Calculated properties

WC in P-6m2, free-standing 1.28 nm thick (0001) film, 9 atomic layers, both faces W-terminated, 300 K, current along [11-20]
functional: PBEsol on rescaled r²SCAN geometries
remark: not checked against measurements
ballistic conductance per width (Fermi level shifted by -0.2 eV): 7.95 G₀/nm
ballistic conductance per width (Fermi level shifted by -0.1 eV): 7.53 G₀/nm
ballistic conductance per width (Fermi level shifted by +0.1 eV): 6.80 G₀/nm
ballistic conductance per width (Fermi level shifted by +0.2 eV): 6.53 G₀/nm

cubic Al<sub>3</sub>Sc (scandium trialuminide) in #221, freestanding 1.89 nm thick membrane with (111) surface orientation, made, 8 atomic planes, ordered array of 3.5 O adatoms per nm² on the upper surface, at 300 K, current flow in the [1-21] direction
functional: r2SCAN
remark: not checked against measurements
ballistic conductance per width: 8.22 G₀/nm
ballistic conductance per cross-sectional area: 0.337 ×10¹⁵ S/m²
ratio to the bulk's ballistic conductance per area: 0.600
ratio to the bulk's conductivity (at the same constant relaxation time): 0.327
ratio to the clean film's ballistic conductance (along the same crystal direction): 0.891

tetragonal NbAs (niobium arsenide) in #109, freestanding 1.21 nm thick membrane with (100) surface orientation, made, at 300 K, for charge transport in the [010] direction in a slab of 7 atomic planes
functional: r2SCAN
remark: not checked against measurements; magnetic here, unlike the bulk, perhaps spuriously; functionals differ widely on its moments; very sensitive to the Fermi level
ballistic conductance per width: 2.97 G₀/nm
ballistic conductance per cross-sectional area: 0.190 ×10¹⁵ S/m²
ratio to the bulk's ballistic conductance per area: 3.76
ratio to the bulk's conductivity (at the same constant relaxation time): 1.88
share of the ballistic conductance in the majority spin channel: 52 %

Al in Fm-3m, free-standing 1.38 nm thick (111) film, 6 atomic layers, 300 K, current along [10-1]
functional: r2SCAN
remark: not checked against measurements
ballistic conductance per width: 24.9 G₀/nm
ballistic conductance per cross-sectional area: 1.40 ×10¹⁵ S/m²
ratio to the bulk's ballistic conductance per area: 1.02
ratio to the bulk's conductivity (at the same constant relaxation time): 0.842

tetragonal TaAs (tantalum arsenide) in #109, freestanding 1.76 nm thick membrane with (001) surface orientation, made, Ta-terminated upper face, dissimilar lower face, 12 atomic layers, 300 K, current flow along the in-plane <100> axis of lower conductance
functional: r2SCAN
remark: not checked against measurements; magnetic here, unlike the bulk, perhaps spuriously
ballistic conductance per width: 5.29 G₀/nm
ballistic conductance per cross-sectional area: 0.233 ×10¹⁵ S/m²
ratio to the bulk's ballistic conductance per area: 5.71
ratio to the bulk's conductivity (at the same constant relaxation time): 3.89
share of the ballistic conductance in the majority spin channel: 46 %

cubic Rh (rhodium) in #225, freestanding 0.38 nm thick membrane with (100) surface orientation, made, at 300 K, for charge transport in the [001] direction in a slab of 2 atomic planes
functional: r2SCAN
remark: not checked against measurements; magnetic here, unlike the bulk, perhaps spuriously; functionals differ widely on its moments
ballistic conductance per width (Fermi level shifted by -0.2 eV): 8.88 G₀/nm
ballistic conductance per width (Fermi level shifted by -0.1 eV): 8.97 G₀/nm
ballistic conductance per width (Fermi level shifted by +0.1 eV): 10.4 G₀/nm
ballistic conductance per width (Fermi level shifted by +0.2 eV): 10.7 G₀/nm

cubic Pt (platinum) in #225, freestanding 2.94 nm thick membrane with (111) surface orientation, made, at 300 K, for charge transport in the [10-1] direction in a slab of 13 atomic planes
functional: r²SCAN on rescaled PBEsol geometries
remark: not checked against measurements
ballistic conductance per width: 66.9 G₀/nm
ballistic conductance per cross-sectional area: 1.75 ×10¹⁵ S/m²
ratio to the bulk's ballistic conductance per area: 0.862
ratio to the bulk's conductivity (at the same constant relaxation time): 0.714

orthorhombic NiSi (nickel monosilicide) in #62, freestanding 0.84 nm thick membrane with (001) surface orientation, made, slab of 12 atomic planes cleaved to leave Si 0.59 Å above the underlying Ni plane on each face, conduction along [010] at 300 K
functional: RPBE on rescaled r²SCAN geometries
remark: not checked against measurements; a slightly lower magnetic state may exist
ballistic conductance per width (Fermi level shifted by -0.2 eV): 6.63 G₀/nm
ballistic conductance per width (Fermi level shifted by -0.1 eV): 6.83 G₀/nm
ballistic conductance per width (Fermi level shifted by +0.1 eV): 7.28 G₀/nm
ballistic conductance per width (Fermi level shifted by +0.2 eV): 6.87 G₀/nm

cubic NiSi<sub>2</sub> (nickel disilicide) in #225, freestanding 1.14 nm thick membrane with (110) surface orientation, made, at 300 K, for charge transport in the [1-10] direction in a slab of 6 atomic planes
functional: r2SCAN
remark: not checked against measurements
ballistic conductance per width: 4.81 G₀/nm
ballistic conductance per cross-sectional area: 0.327 ×10¹⁵ S/m²
ratio to the bulk's ballistic conductance per area: 0.592
ratio to the bulk's conductivity (at the same constant relaxation time): 0.570

orthorhombic IrSi (iridium monosilicide) in #62, freestanding 1.11 nm thick membrane with (100) surface orientation, made, slab of 12 atomic planes cleaved to leave Si 1.00 Å above the underlying Ir plane on each face, conduction along [010] at 300 K
functional: PBEsol on rescaled r²SCAN geometries
remark: not checked against measurements
ballistic conductance per width (Fermi level shifted by -0.2 eV): 8.98 G₀/nm
ballistic conductance per width (Fermi level shifted by -0.1 eV): 9.17 G₀/nm
ballistic conductance per width (Fermi level shifted by +0.1 eV): 9.27 G₀/nm
ballistic conductance per width (Fermi level shifted by +0.2 eV): 8.58 G₀/nm

tetragonal CuAl<sub>2</sub> (copper dialuminide) in #140, freestanding 0.57 nm thick membrane with (110) surface orientation, made, 5-layer slab, Al-terminated on both sides, outermost Al–Al interlayer spacing 1.35 Å before relaxation, ordered H adlayer on the top surface at 4.9 atoms/nm², transport along [001] at 300 K
functional: PBEsol on rescaled r²SCAN geometries
remark: not checked against measurements
ballistic conductance per width: 5.37 G₀/nm
ballistic conductance per cross-sectional area: 0.735 ×10¹⁵ S/m²
ratio to the bulk's ballistic conductance per area: 0.643
ratio to the bulk's conductivity (at the same constant relaxation time): 0.374
ratio to the clean film's ballistic conductance (along the same crystal direction): 0.781

tetragonal WSi<sub>2</sub> (tungsten disilicide) in #139, freestanding 1.82 nm thick membrane with (110) surface orientation, made, at 300 K, for charge transport in the [1-10] direction in a slab of 8 atomic planes
functional: PBEsol on rescaled r²SCAN geometries
remark: not checked against measurements
ballistic conductance per width (Fermi level shifted by -0.2 eV): 8.85 G₀/nm
ballistic conductance per width (Fermi level shifted by -0.1 eV): 9.06 G₀/nm
ballistic conductance per width (Fermi level shifted by +0.1 eV): 9.52 G₀/nm
ballistic conductance per width (Fermi level shifted by +0.2 eV): 9.37 G₀/nm

cubic Ir (iridium) in #225, freestanding 1.16 nm thick membrane with (100) surface orientation, made, at 300 K, for charge transport in the [001] direction in a slab of 6 atomic planes
functional: PBEsol on rescaled r²SCAN geometries
remark: not checked against measurements
ballistic conductance per width: 26.2 G₀/nm
ballistic conductance per cross-sectional area: 1.77 ×10¹⁵ S/m²
ratio to the bulk's ballistic conductance per area: 0.858
ratio to the bulk's conductivity (at the same constant relaxation time): 0.682

cubic Nb (niobium) in #229, freestanding 0.48 nm thick membrane with (111) surface orientation, made, at 300 K, for charge transport in the [1-21] direction in a slab of 5 atomic planes
functional: PBEsol on rescaled r²SCAN geometries
remark: not checked against measurements
ballistic conductance per width: 4.05 G₀/nm
ballistic conductance per cross-sectional area: 0.661 ×10¹⁵ S/m²
ratio to the bulk's ballistic conductance per area: 0.344
ratio to the bulk's conductivity (at the same constant relaxation time): 0.196

Mo3Al in Pm-3n, free-standing 0.43 nm thick (100) film, 3 atomic layers, both faces Al/Mo-terminated, 300 K, current along the less conductive in-plane <100> axis
functional: PBEsol on rescaled r²SCAN geometries
remark: not checked against measurements; functionals differ widely on its moments
ballistic conductance per width (Fermi level shifted by -0.2 eV): 5.97 G₀/nm
ballistic conductance per width (Fermi level shifted by -0.1 eV): 4.69 G₀/nm
ballistic conductance per width (Fermi level shifted by +0.1 eV): 5.00 G₀/nm
ballistic conductance per width (Fermi level shifted by +0.2 eV): 4.23 G₀/nm

hexagonal MoP (molybdenum phosphide) in #187, freestanding 1.11 nm thick membrane with (0001) surface orientation, made, 7 atomic planes, Mo termination on each side, ordered O adsorption on the top surface at 5.5 atoms nm⁻², [1-100] transport at 300 K
functional: PBEsol + non-self-consistent spin-orbit coupling on rescaled r²SCAN geometries
remark: not checked against measurements
ballistic conductance per width: 8.03 G₀/nm
ballistic conductance per cross-sectional area: 0.563 ×10¹⁵ S/m²
ratio to the bulk's ballistic conductance per area: 0.909
ratio to the bulk's conductivity (at the same constant relaxation time): 0.405
ratio to the clean film's ballistic conductance (along the same crystal direction): 0.821

Cu in Fm-3m, free-standing 0.88 nm thick (110) film, 7 atomic layers, 300 K, current along [001]
functional: PBEsol on rescaled r²SCAN geometries
remark: not checked against measurements
ballistic conductance per width (Fermi level shifted by -0.2 eV): 10.6 G₀/nm
ballistic conductance per width (Fermi level shifted by -0.1 eV): 10.9 G₀/nm
ballistic conductance per width (Fermi level shifted by +0.1 eV): 11.2 G₀/nm
ballistic conductance per width (Fermi level shifted by +0.2 eV): 11.3 G₀/nm

cubic Ta (tantalum) in #229, freestanding 2.98 nm thick membrane with (100) surface orientation, made, at 300 K, for charge transport in the [001] direction in a slab of 18 atomic planes
functional: PBEsol on rescaled r²SCAN geometries
remark: not checked against measurements
ballistic conductance per width: 52.8 G₀/nm
ballistic conductance per cross-sectional area: 1.38 ×10¹⁵ S/m²
ratio to the bulk's ballistic conductance per area: 0.749
ratio to the bulk's conductivity (at the same constant relaxation time): 0.646

cubic RuAl (ruthenium aluminide) in #221, freestanding 0.84 nm thick membrane with (110) surface orientation, made, at 300 K, for charge transport in the [001] direction in a slab of 4 atomic planes
functional: r2SCAN
remark: not checked against measurements; magnetic here, unlike the bulk, perhaps spuriously; functionals differ widely on its moments
ballistic conductance per width (Fermi level shifted by -0.2 eV): 11.7 G₀/nm
ballistic conductance per width (Fermi level shifted by -0.1 eV): 12.3 G₀/nm
ballistic conductance per width (Fermi level shifted by +0.1 eV): 10.8 G₀/nm
ballistic conductance per width (Fermi level shifted by +0.2 eV): 10.5 G₀/nm

TiSi2 in Fddd, free-standing 1.7 nm thick (001) film, with a the shortest axis and c the longest, 8 atomic layers, with 5.1 O atoms/nm² adsorbed in an ordered layer on the top face, 300 K, current along [100]
functional: RPBE on rescaled r²SCAN geometries
remark: not checked against measurements
ballistic conductance per width (Fermi level shifted by -0.2 eV): 12.2 G₀/nm
ballistic conductance per width (Fermi level shifted by -0.1 eV): 11.9 G₀/nm
ballistic conductance per width (Fermi level shifted by +0.1 eV): 10.9 G₀/nm
ballistic conductance per width (Fermi level shifted by +0.2 eV): 11.2 G₀/nm

CoSi in P213, free-standing 1.31 nm thick (100) film, 24 atomic layers, both faces Co/Si-terminated and cut 0.87 Å above the next Co/Si layer, 300 K, current along the less conductive in-plane <100> axis
functional: r2SCAN
remark: not checked against measurements; magnetic here, unlike the bulk, perhaps spuriously; functionals differ widely on its moments
ballistic conductance per width: 2.74 G₀/nm
ballistic conductance per cross-sectional area: 0.161 ×10¹⁵ S/m²
ratio to the bulk's ballistic conductance per area: 2.46
ratio to the bulk's conductivity (at the same constant relaxation time): 2.14
share of the ballistic conductance in the better-conducting spin channel: 50 %

cubic Au (gold) in #225, freestanding 2.38 nm thick membrane with (111) surface orientation, made, at 300 K, for charge transport in the [1-21] direction in a slab of 10 atomic planes
functional: PBEsol + non-self-consistent spin-orbit coupling on rescaled r²SCAN geometries
remark: not checked against measurements
ballistic conductance per width (Fermi level shifted by -0.2 eV): 25.5 G₀/nm
ballistic conductance per width (Fermi level shifted by -0.1 eV): 25.7 G₀/nm
ballistic conductance per width (Fermi level shifted by +0.1 eV): 26.3 G₀/nm
ballistic conductance per width (Fermi level shifted by +0.2 eV): 26.7 G₀/nm

cubic intermetallic IrAl in #221, freestanding 0.64 nm thick membrane with (110) surface orientation, made, 3 atomic planes, ordered array of 7.9 Cl adatoms per nm² on the upper surface, at 300 K, current flow in the [1-10] direction
functional: RPBE on rescaled r²SCAN geometries
remark: not checked against measurements; the adsorbed atoms are so close that they probably repel and overlap
ballistic conductance per width (Fermi level shifted by -0.2 eV): 3.69 G₀/nm
ballistic conductance per width (Fermi level shifted by -0.1 eV): 3.71 G₀/nm
ballistic conductance per width (Fermi level shifted by +0.1 eV): 3.06 G₀/nm
ballistic conductance per width (Fermi level shifted by +0.2 eV): 2.88 G₀/nm

cubic NiAl (nickel monoaluminide) in #221, freestanding 3.04 nm thick membrane with (110) surface orientation, made, 15 atomic planes, ordered array of 8.6 H adatoms per nm² on the upper surface, at 300 K, current flow in the [1-10] direction
functional: r2SCAN
remark: not checked against measurements
ballistic conductance per width: 27.5 G₀/nm
ballistic conductance per cross-sectional area: 0.703 ×10¹⁵ S/m²
ratio to the bulk's ballistic conductance per area: 0.684
ratio to the bulk's conductivity (at the same constant relaxation time): 0.546
ratio to the clean film's ballistic conductance (along the same crystal direction): 0.786

cubic RhAl (rhodium aluminide) in #221, freestanding 0.42 nm thick membrane with (110) surface orientation, made, at 300 K, for charge transport in the [001] direction in a slab of 2 atomic planes
functional: r2SCAN
remark: not checked against measurements
ballistic conductance per width: 4.76 G₀/nm
ballistic conductance per cross-sectional area: 0.876 ×10¹⁵ S/m²
ratio to the bulk's ballistic conductance per area: 1.87
ratio to the bulk's conductivity (at the same constant relaxation time): 1.22

hexagonal Ru (ruthenium) in #194, freestanding 0.27 nm thick membrane with (11-20) surface orientation, made, at 300 K, for charge transport in the [1-100] direction in a slab of 2 atomic planes
functional: PBEsol on rescaled r²SCAN geometries
remark: not checked against measurements; functionals differ widely on its moments
ballistic conductance per width: 4.77 G₀/nm
ballistic conductance per cross-sectional area: 1.37 ×10¹⁵ S/m²
ratio to the bulk's ballistic conductance per area: 0.968
ratio to the bulk's conductivity (at the same constant relaxation time): 0.337

hexagonal Co (cobalt) in #194, freestanding 1.06 nm thick membrane with (10-10) surface orientation, made, thickness 10 atomic layers, two Co-terminated surfaces, each cut 0.71 Å above the underlying layer, T = 300 K, I ∥ [0001]
functional: r²SCAN on rescaled PBEsol geometries
remark: not checked against measurements
ballistic conductance per width (Fermi level shifted by -0.2 eV): 13.7 G₀/nm
ballistic conductance per width (Fermi level shifted by -0.1 eV): 13.1 G₀/nm
ballistic conductance per width (Fermi level shifted by +0.1 eV): 14.4 G₀/nm
ballistic conductance per width (Fermi level shifted by +0.2 eV): 15.6 G₀/nm

cubic ZrN (zirconium nitride) in #225, freestanding 0.46 nm thick membrane with (100) surface orientation, made, at 300 K, for charge transport in the [001] direction in a slab of 2 atomic planes
functional: r2SCAN
remark: not checked against measurements
ballistic conductance per width: 7.42 G₀/nm
ballistic conductance per cross-sectional area: 1.25 ×10¹⁵ S/m²
ratio to the bulk's ballistic conductance per area: 1.19
ratio to the bulk's conductivity (at the same constant relaxation time): 0.940

cubic intermetallic PtAl in #198, freestanding 1.03 nm thick membrane with (110) surface orientation, made, 18 atomic layers, Al termination top and bottom, bulk-truncated d<sub>12</sub> = 0.65 Å to the mixed Al/Pt layer, 300 K, I ∥ [1-10]
functional: PBEsol + non-self-consistent spin-orbit coupling on rescaled r²SCAN geometries
remark: not checked against measurements
ballistic conductance per width: 5.00 G₀/nm
ballistic conductance per cross-sectional area: 0.375 ×10¹⁵ S/m²
ratio to the bulk's ballistic conductance per area: 1.88
ratio to the bulk's conductivity (at the same constant relaxation time): 1.63

cubic TiN (titanium nitride) in #225, freestanding 0.75 nm thick membrane with (110) surface orientation, made, at 300 K, for charge transport in the [1-10] direction in a slab of 5 atomic planes
functional: r2SCAN
remark: not checked against measurements
ballistic conductance per width (Fermi level shifted by -0.2 eV): 8.07 G₀/nm
ballistic conductance per width (Fermi level shifted by -0.1 eV): 8.05 G₀/nm
ballistic conductance per width (Fermi level shifted by +0.1 eV): 9.20 G₀/nm
ballistic conductance per width (Fermi level shifted by +0.2 eV): 8.99 G₀/nm

hexagonal Os (osmium) in #194, freestanding 3.02 nm thick membrane with (0001) surface orientation, made, at 300 K, for charge transport in the [1-100] direction in a slab of 14 atomic planes
functional: RPBE on rescaled r²SCAN geometries
remark: not checked against measurements
ballistic conductance per width: 47.0 G₀/nm
ballistic conductance per cross-sectional area: 1.19 ×10¹⁵ S/m²
ratio to the bulk's ballistic conductance per area: 1.07
ratio to the bulk's conductivity (at the same constant relaxation time): 0.974

orthorhombic RhSi (rhodium silicide) in #62, freestanding 0.32 nm thick membrane with (001) surface orientation, made, slab of 4 atomic planes cleaved to leave Si 0.93 Å above the underlying Rh plane on each face, conduction along [010] at 300 K
functional: r2SCAN
remark: not checked against measurements; the relaxation wasn't fully converged; magnetic here, unlike the bulk, perhaps spuriously; functionals differ widely on its moments
ballistic conductance per width: 2.92 G₀/nm
ballistic conductance per cross-sectional area: 0.710 ×10¹⁵ S/m²
ratio to the bulk's ballistic conductance per area: 1.88
ratio to the bulk's conductivity (at the same constant relaxation time): 1.48
share of the ballistic conductance in the majority spin channel: 50 %